zinc-blende GaAs (F-43m), Zn on Ga's site next to a vacancy of As, charge -1, spin 1/2, about Cs symmetry
functional: DD-PBE0 on HSE06 geometries
remark: this charge is never the stable one
sum of As atomic spin populations: 0.36 electrons
sum of Ga atomic spin populations: 0.64 electrons
sum of Zn atomic spin populations: 0.01 electrons